Computed values

We ran r2SCAN+rVV10 on a surface W atom (bonded to 10 W, and to C of the adsorbate; level with the adsorbate-free surface's top heavy atom; one of 2 alike) beside the adsorbed product of the step AlMe2* → AlMe* + Me* (earlier: AlMe3 monomer dissociates at its bond to Me) on clean (110) surface of tungsten (areal coverage of 0.88 per square nanometer) (remark: the product may have lower forms) and found that its shortest W–W bond length is 2.68 angstrom, its longest W-W bond distance is 3.17 angstrom and its surface–adsorbate W–C bond length is 2.27 angstrom.